{"formula": "reaction SiH4* + F* → SiH3* + HF* on Si-terminated MnP-type RhSi(011) (axes b < a < c) precovered with 10.1 F per nm²", "case": "1.58 nm² cell", "xc": "rev-vdW-DF2", "remark": "this method missed its lab check on clean surfaces' barriers; the layer has a lower arrangement that the search missed; the barrier may be too high, as the path starts above the reactants' lowest state; the surface itself rearranges; the layer rearranges into a lower form than its reference; may include a further rebuilding of the surface; it binds differently on the clean surface; the clean surface's value is doubtful", "energy of the transition state less that on the clean surface, both relative to the gas [eV]": 1.84}
{"formula": "CH3CH2OH(a) → CH2CH2OH(a) + H(a) on Rh(111) precovered with 1.3 hexafluoroacetylacetonato ligands/nm²", "case": "1.57 nm² cell, hfac: hexafluoroacetylacetonate", "xc": "optB88-vdW//rev-vdW-DF2", "remark": "the same calculation in rev-vdW-DF2 missed its lab check on clean surfaces' barriers; the clean surface's cell may differ in width", "energy of the transition state less that on the clean surface, both relative to the gas [eV]": -0.47}
{"formula": "CH3CH2OH* → CH3CH2O* + H* on Mo(110) precovered with 4.5 N(CH3)2/nm²", "case": "1.12 nm² cell", "xc": "r2SCAN+rVV10//rev-vdW-DF2", "remark": "the same calculation in rev-vdW-DF2 missed its lab check on clean surfaces' barriers; the layer rearranges into a higher form than its reference, and a lower one may exist; it binds differently on the clean surface", "energy of the transition state less that on the clean surface, both relative to the gas [eV]": 0.68}
{"formula": "reaction Ru(EtCp)2* → Ru(EtCp)* + (EtCp)* on Ru(0001) precovered with 3.8 CO per nm²", "case": "1.59 nm² cell", "xc": "rev-vdW-DF2", "remark": "this method missed its lab check on clean surfaces' barriers; the clean surface's value is doubtful; the saddle is mainly another motion than the bond's breaking", "energy of the transition state less that on the clean surface, both relative to the gas [eV]": -0.71}
{"formula": "reaction SiH3CH3* → SiH2CH3* + H* on Si-terminated CoSi2(111) precovered with 3.4 (EtCp) per nm²", "case": "1.49 nm² cell", "xc": "RPBE//rev-vdW-DF2", "remark": "the layer has a lower arrangement that the search missed; the barrier may be too high, as the path starts above the reactants' lowest state; the clean surface's cell may differ in width; it binds differently on the clean surface", "energy of the transition state less that on the clean surface, both relative to the gas [eV]": 1.56}
{"formula": "reaction Si2Cl6* → 2 SiCl3* on Co/Si-terminated CoSi(100) precovered with 2.6 acac per nm²", "case": "1.56 nm² cell, acac: acetylacetonate", "xc": "rev-vdW-DF2", "remark": "this method missed its lab check on clean surfaces' barriers; a lower path, on which other bonds change too, may exist; it binds differently on the clean surface; the clean surface's cell may differ in width", "energy of the transition state less that on the clean surface, both relative to the gas [eV]": 3.21}
{"formula": "splitting of surface-bound SiH2I2 into adsorbed SiHI2 and one hydrogen adatom on the silicon-terminated (10-12) face of TaSi2 precovered with 17.7 tantalum atoms per square nanometer", "case": "1.53 nm² cell", "xc": "optB88-vdW//rev-vdW-DF2", "remark": "the same calculation in rev-vdW-DF2 missed its lab check on clean surfaces' barriers; the layer has a lower arrangement that the search missed; the surface itself rearranges; only an estimate, as no saddle converged; a reactant or product has no intact minimum; the clean surface's value is doubtful; it binds differently on the clean surface", "energy of the transition state less that on the clean surface, both relative to the gas [eV]": 0.19}
{"formula": "CH3CH2I* → CH2CH2I* + H* on EtCp-precovered Ir(111) (1.9 EtCp/nm²)", "case": "1.61 nm² cell", "xc": "rev-vdW-DF2", "remark": "this method missed its lab check on clean surfaces' barriers; the clean surface's cell may differ in width; further bonds break past the saddle", "energy of the transition state less that on the clean surface, both relative to the gas [eV]": 0.32}
{"formula": "SiH2N(CH3)2–H bond-breaking step SiH3N(CH3)2* → SiH2N(CH3)2* + H* on Si-terminated t-WSi2(112) with 4.8 CH3 nm⁻² preadsorbed", "case": "1.24 nm² cell", "xc": "optB88-vdW//rev-vdW-DF2", "remark": "the same calculation in rev-vdW-DF2 missed its lab check on clean surfaces' barriers; the surface itself rearranges; it binds differently on the clean surface", "energy of the transition state less that on the clean surface, both relative to the gas [eV]": 1.96}
{"formula": "the reaction H2* → 2 H* on Ni/Si-terminated NiSi(111) precovered with 6.9 Cl per nm²", "case": "1.16 nm² cell", "xc": "rev-vdW-DF2", "remark": "this method missed its lab check on clean surfaces' barriers; DFT didn't follow the whole path; it binds differently on the clean surface", "energy of the transition state less that on the clean surface, both relative to the gas [eV]": 0.39}
{"formula": "surface reaction Si3H8* + F* ⟶ SiH3SiH2SiH2* + HF* over Si-terminated Mo3Si(110) with 14.8 nm⁻² of preadsorbed F", "case": "1.35 nm² cell", "xc": "RPBE//rev-vdW-DF2", "remark": "the layer has a lower arrangement that the search missed; the barrier may be too high, as the path starts above the reactants' lowest state; the surface itself rearranges; the layer rearranges into a higher form than its reference, and a lower one may exist; may include a further rebuilding of the surface; it binds differently on the clean surface", "energy of the transition state less that on the clean surface, both relative to the gas [eV]": 4.02}
{"formula": "the reaction Si3H8* → SiH3SiH2SiH2* + H* on Si-terminated C54-TiSi2(111) precovered with 8.8 Br per nm²", "case": "1.36 nm² cell", "xc": "RPBE//rev-vdW-DF2", "remark": "the layer has a lower arrangement that the search missed; the surface itself rearranges; counts from the reactant's rearranged layer; the top may be too high, as its layer is in a higher form than the reactant's; the search may have missed a lower arrangement of the layer; may include a further rebuilding of the surface; the layer is metastable; it binds differently on the clean surface", "energy of the transition state less that on the clean surface, both relative to the gas [eV]": 2.84}
{"formula": "surface reaction AlH(CH3)2(ads) → Al(CH3)2(ads) + H(ads) on Al/Rh-terminated RhAl(110) initially covered with 5.9 Cl adatoms per nm²", "case": "1.01 nm² cell", "xc": "r2SCAN+rVV10//rev-vdW-DF2", "remark": "the same calculation in rev-vdW-DF2 missed its lab check on clean surfaces' barriers; the layer rearranges into a higher form than its reference, and a lower one may exist; the clean surface's value is doubtful", "energy of the transition state less that on the clean surface, both relative to the gas [eV]": 0.18}